Fr2AgVSe4 [Fddd, No. 70] by r2SCAN+rVV10 → volume per atom 34.5 Å³/atom